First-principles data

When the gas-phase ion-pair dissociation e⁻ + P(O)H<sub>2</sub> → PH<sub>2</sub>⁺ + O⁻ + e⁻ is calculated with CCSD(T)//ωB97X-D3(BJ) (remark: not checked against measurements), the 0 K thermochemical threshold energy is 12.96 eV.

We ran ωB97M-V//r2SCAN+rVV10 on the reaction O-H* + Zr(NMe2)4 → O-Zr(NMe2)3* + HNMe2 (Zr(NMe2)4 = tetrakis(dimethylamido)zirconium) on OH-terminated amorphous Al<sub>2</sub>O<sub>3</sub> (7.2 OH nm⁻²) (1.11 nm² supercell) (remark: not checked against measurements; one patch of a glass that a learned potential made; the slab has a lower form) and found that its ΔE, separated reactants → adsorbed products is -3.16 eV, its reaction energy from the separated reactants to the separated products is -2.72 eV and its ΔE<sub>des</sub> (gaseous product) is 0.44 eV.

We ran DFT (r2SCAN) on a Zn atom (bonded to 3 O and 1 H; to 4 O without the defect; 1.71 Å from the defect) at an O vacancy holding two H (charge 0; as two H on metals; the missing O was bonded to 1 In, 1 Ga and 2 Zn; nearest metals Ga at 1.9 Å, Zn at 2.2 Å, In at 2.4 Å, Zn at 2.5 Å and Ga at 3.5 Å) in a-InGaZnO<sub>4</sub> cooled at a rate of 3 × 10¹² K/s (remark: such values missed their lab check; a learned potential made the glass) and found that its ⁶⁷Zn C_Q is 12.8 MHz and its EFG tensor asymmetry is 0.73.

When the isolated neutral Br–Cd diatomic system (lowest-energy state found, with respect to the isolated atoms) is calculated with scalar-relativistic CCSD(T) (remark: not checked against measurements), the E<sub>int</sub> at R = 0.45 Å is 3427.0 eV, the E<sub>int</sub> at R = 0.5 Å is 2458.0 eV, the E<sub>int</sub> at R = 0.6 Å is 1376.7 eV, the E<sub>int</sub> at R = 0.7 Å is 829.6 eV, the E<sub>int</sub> at R = 0.8 Å is 510.8 eV and the E<sub>int</sub> at R = 0.9 Å is 312.2 eV.

We ran r2SCAN on r2SCAN+rVV10 geometries on a surface Mo atom (bonded to 2 H and 10 Mo, and to P of the adsorbate; 0.1 Å above the adsorbate-free surface's top heavy atom) beside intact adsorbed PH3 on bare Mo(110) (coverage 0.89 per nm²) (remark: at best metastable, as a reacted form is lower) and found that its net Bader charge of the molybdenum atom in the ground state is 0.08 e and its atoms-in-molecules (AIM) charge on Mo with the core vacancy present and its charge counted is -0.35 e.

When a Si dangling bond (backed by three Si, a model of the Pb1 centre) near the interface of (001) silicon with a Si<sub>4</sub>O<sub>5</sub>N<sub>2</sub> overlayer (1.0 Å into the Si from interface 2, total charge 0, reaction: Si• + H2O → Si-OH + H) is calculated with hybrid DFT (HSE06) (remark: one path at one site in one model; the bonds that change differ from those named; the released atom ends up bonded, not free; not checked against measurements), the transition-state energy, E<sub>TS</sub>, with the bare neutral dangling bond and H<sub>2</sub>O in the gas phase as the energy zero is 1.28 eV and the formation energy of the final state from the neutral dangling bond and gas-phase H<sub>2</sub>O is 0.81 eV.

When Cp adsorbed on Al/Ni-terminated NiAl(110) precovered with 12.8 Al per nm² (surface cell area 0.94 nm²) is calculated with optB88-vdW//rev-vdW-DF2 (remark: the same calculation in rev-vdW-DF2 missed its lab check on clean surfaces), the formation energy relative to CH<sub>4</sub>(g) and H<sub>2</sub>(g) is 5.12 eV and the adsorption energy relative to that on the clean surface (positive = destabilized) is -0.36 eV.

We ran a mean-field microkinetic model on RPBE//rev-vdW-DF2 (worse than guessing on published processes) on thermal atomic layer deposition of IrSi from sequential IrCl(CO)<sub>3</sub> and SiH<sub>4</sub> pulses on the silicon-terminated IrSi(011) surface (lattice parameters b < a < c) (doses: 10 Pa for 2 s then 100 Pa for 10 s, with 5 s purges) (remark: this model missed its lab check; growth from the precursor alone may be false; the model has no sink for the precursor's carbon, so any that stays limits growth; some by-products' volatility is assumed; self-limited growth; the amount may depend on the film's assumed reach) and found that its net growth per cycle (GPC) of Ir at 200 °C is 4.2 atoms/nm² and its net growth per cycle (GPC) of Si at 200 °C is 5.6 atoms/nm².

We ran PBEsol (partly with r2SCAN force constants) + T-matrix and Boltzmann transport on a beryllium atom occupying a gallium lattice site (Be<sub>Ga</sub>) in beta-Ga<sub>2</sub>O<sub>3</sub> (#12) (tetrahedrally coordinated Ga site, charge state -1, free-carrier scattering neglected, defect concentration 1 × 10²⁰ cm⁻³, directionally averaged) (remark: the same calculation in r2SCAN missed its lab check on dopants that give free carriers; the change in the bonds probably reaches beyond the atoms calculated) and found that its phonon thermal conductivity at 300 K with the defect's mass mismatch but unchanged force constants is 16.2 W/m-K.

We ran transition-state theory on ωB97M-V//r2SCAN+rVV10 on dimethylbis(methylcyclopentadienyl)hafnium adsorbed on a full inhibitor layer of acetic acid (bound by AcOH + OH* → C2H3O2* + H2O; 6.7 per nm²) on OH-terminated amorphous HfO<sub>2</sub> (6.7 OH nm⁻²) (supercell area 1.19 nm², p<sub>gas</sub> = 10 Pa) (remark: not checked against measurements; one patch of a glass that a learned potential made; with estimated vibrations) and found that its log10(θ) at adsorption-desorption equilibrium for the intact molecule, 250 °C, reactions ignored is -5.8.

When the reaction Mo(CO)6 → Mo(CO)6* (between the inhibitors) at a full inhibitor layer of ethanol (bound by EtOH → C2H5O* + ½ H2; 6.7 per nm²) on clean (110) surface of tungsten (1.48 nm² supercell) is calculated with r2SCAN+rVV10 (remark: not checked against measurements; the inhibitors move aside, over an unknown barrier), the ΔE, separated reactants → adsorbed products is -1.87 eV.

When the lithium–boron complex (Li<sub>Al</sub>–B<sub>Al</sub>) in AlN (global-minimum configuration found for each charge state) is calculated with DD-r2SCAN (remark: not checked against measurements), the relaxation volume ΔV<sub>rel</sub> of the 0 charge state is -5.6 Å³, the dE_f/dε for biaxial strain in the (001) plane, tension positive, q = 0 is 70 meV/%, the dE_f/dε for uniaxial stress ∥ [100] (ε > 0 in tension, q = 0, min. over orientations) is 7 meV/% and the dE_f/dε for uniaxial stress ∥ [100] (ε > 0 in tension, q = 0, max. over orientations) is 46 meV/%.

When the dissociative (e,2e) reaction of gas-phase IrO(OH)<sub>2</sub> leading to neutral Ir(OH)<sub>2</sub> and the O⁺ ion is calculated with B2GP-PLYP-D3(BJ)//ωB97X-D3(BJ) (remark: not checked against measurements; includes a large, rough spin-orbit shift; a ground state's spin is unsure), the 0 K thermochemical threshold energy is 18.73 eV.

When a tantalum atom occupying a titanium lattice site (Ta<sub>Ti</sub>) in anatase TiO<sub>2</sub> is calculated with DD-RSH-CAM (remark: a further charge may be stable; this method missed its lab check), the max. stable charge state q is 1 e and the lower limit of the stable charge states is 0.00 e.

When splitting of surface-bound RhO(acac) into RhO* and acac* at Rh(111) (acac: acetylacetonate) is calculated with harmonic transition-state theory on r2SCAN+rVV10//rev-vdW-DF2 (remark: the same calculation in rev-vdW-DF2 missed its lab check on barriers; DFT didn't follow the whole path; the slab's lower magnetic state isn't used), the log10 of the rate constant of the forward reaction in s⁻¹ at 200 °C is 0.1, the log10 of the rate constant of the forward reaction in s⁻¹ at 300 °C is 2.5, the log10 of the rate constant of the forward reaction in s⁻¹ at 400 °C is 4.1 and the log10 k<sub>b</sub> (s⁻¹ per site, unit coverages) at 300 °C is 8.8.

When P at the Σ5 (210)[001] symmetric tilt grain boundary in fcc Cu (occupying Cu lattice sites, 3.5 solutes per nm²) is calculated with DFT (r2SCAN) (remark: the solute changed the boundary's structure), the shortest P–Cu interatomic distance is 2.30 Å, the QTAIM (Bader) atomic charge of the P solute is -0.65 e and the increase in normal expansion over the pure, solute-free grain boundary is -0.06 Å.

We ran HSE06 + Boltzmann transport with a constant relaxation time on SrNi<sub>2</sub>Sb<sub>2</sub> (#139) (geometry optimized at the r²SCAN level) (remark: the same calculation in r2SCAN missed its lab check on Hall coefficients for a constant mean free path) and found that its ordinary R<sub>H</sub> (B ∥ a, B → 0, 295 K) is 2.26 ×10⁻¹⁰ m³/C, its low-field ordinary Hall coefficient R<sub>H</sub> at 295 K for B ∥ c is -0.585 ×10⁻¹⁰ m³/C and its ordinary R<sub>H</sub> at 295 K (low-field limit, directional average, negative if electron-like) is 1.31 ×10⁻¹⁰ m³/C.

We ran rev-vdW-DF2 on the reaction Ta((CH3)3CN)* → TaN* + CH3C(CH3)CH3* on N-terminated ε-TaN(10-11) (remark: a lower path, on which other bonds change too, may exist; the barrier may be too low, as DFT didn't follow the whole path) and found that its d(C–N) at the transition state for the bond being cleaved is 2.01 Å, its magnitude of the imaginary vibrational wavenumber at the saddle point, slab kept rigid is 347 1/cm, its net atomic Bader charges summed over the adsorbate in the transition state is 0.47 e and its ZPVE correction to the forward barrier height is -0.07 eV.

We ran PBEsol ΔSCF on HSE06 geometries on a Si atom (bonded to 4 O at 1.59 to 1.66 Å; 1.7 Å into the amorphous SiO2 from the SiO2/HfO2 interface nearest the channel's lower face) in a stack of La-incorporated HfO<sub>2</sub>/SiO<sub>2</sub> on Si(001) (remark: atoms' shifts narrowly missed their lab check; one small model of the interface; the frozen core made Si's shifts 12% too large in test molecules; includes this model's interface dipole) and found that its E<sub>B</sub> − ⟨E<sub>B</sub>⟩ for Si 2p (average taken inside the Si layer) is 3.81 eV, its initial-state component of the Si 2p chemical shift from the mean peak position inside the silicon is 1.73 eV and its final-state term of ΔE<sub>B</sub>(Si 2p) relative to the mean line in the Si interior is 2.08 eV.

We ran r2SCAN+rVV10 on the etch step (*Si)Ge(OH)3 + HF(g) → *SiH + GeF(OH)3(g) (HF breaking the last Ge-Si back bond) on slab of Si(111) whose top-layer atoms are each capped with one H (1.15 nm² surface cell) and found that its Ge-F distance at the transition state (a bond that the reaction forms) is 2.10 Å, its Si-H distance at the transition state (a bond that the reaction forms) is 1.73 Å, its scissile F–H bond length in the transition structure is 1.35 Å, its scissile Ge–Si bond length in the transition structure is 2.74 Å and its lower limit of the transition-state imaginary vibrational frequency is 924 1/cm.

When the reaction 1/2 Cl2(g) → Cl(surface) on TiN(111), with a full layer of O in the places of the next N, after adsorbing 19.4 Cl per nm² (0.93 nm² surface cell) is calculated with r2SCAN+rVV10 (remark: not checked against measurements; a rebuilt layer, which a real surface needn't reach), the mean differential reaction energy over the range from zero to this coverage is -1.30 eV and the mean differential reaction energy over the coverage step from 12.9 per nm² to this coverage is -1.13 eV.

When a top In atom (originally bonded to 5 O) carrying 3 Cl and 1 NMe3 (the surface has 3 H on its O atoms) on pristine bixbyite In<sub>2</sub>O<sub>3</sub>(111) surface (1.78 nm² surface cell) is calculated with r2SCAN+rVV10 (remark: a state may be metastable), the Bader charge of the In atom is 1.74 e, the total net charge on the ligands (Bader) is -1.79 e, the outward displacement of the In atom is 2.99 Å, the shortest In-surface bond distance, d<sub>min</sub> is 2.06 Å and the number of bonds still linking the In atom to the surface is 1.

We ran r2SCAN+rVV10 on Cu single atom on a free-standing 1H-MoSe<sub>2</sub> monolayer with a single O-for-Se substitution in the top Se layer (at the site where it settles coming from above, 81 atoms per repeat unit of the sheet) and found that its highest occupied molecular orbital (HOMO) energy with respect to the vacuum on the atom's side of the sheet is -4.35 eV and its LUMO energy referenced to vacuum at the atom-bearing face is -4.06 eV.

When one Pd atom on free-standing monolayer 1H-MoS2 with O in place of one S of the upper face (where it lands from above, in a periodic sheet of 81 atoms) is calculated with r2SCAN+rVV10, the highest occupied molecular orbital (HOMO) energy with respect to the vacuum on the atom's side of the sheet is -5.69 eV and the LUMO energy referenced to vacuum at the atom-bearing face is -4.26 eV.